Bi2Sb4Se6Te3 (space group C2/m, No. 12), 2D form, 1L
functional: PBE+D3(BJ)
formation enthalpy: -0.16 eV atom⁻¹